r²SCAN run on low-density non-crystalline InGaZnO₄ (mass density 5.53 g/cm³), Ga atom (bonded to 5 O; 3.40 Å from the defect) at interstitial H (charge -1; as a hydroxyl; nearest metals Ga at 2.4 Å, Zn at 2.5 Å, Zn at 2.5 Å, Zn at 2.9 Å and Ga at 3.1 Å) (remark: not checked against measurements; a learned potential made the glass; it may ionize in a larger cell; metals trap two of the electrons, and in HSE06 such forms are almost never as stable as charge +1; includes a lasting rearrangement of the glass; without the cell's charged background, about 0.2 eV higher per unit of positive charge; with the core hole its sign may differ) finished: ΔE_B(Ga 1s, initial state) with respect to the pristine-film Ga average = -0.25 eV, initial-state Ga 1s core-level shift (CLS) from the same atom's binding energy in the pristine structure = -0.03 eV